First-principles data

- Remeika phase Rh$_4$Sn$_{13}$Sr$_3$: r²SCAN interband ε$_2$ at 0.5 eV 77, interband ε$_2$ at 0.75 eV 45, interband ε$_2$ at 1 eV 39, interband ε$_2$ at 1.25 eV 31, interband ε$_2$ at 1.5 eV 29, interband ε$_2$ at 2 eV 25
- SmMgPt (P-62m): r²SCAN interband ε$_2$ at 3 eV 7.2, interband ε$_2$ at 5 eV 6.2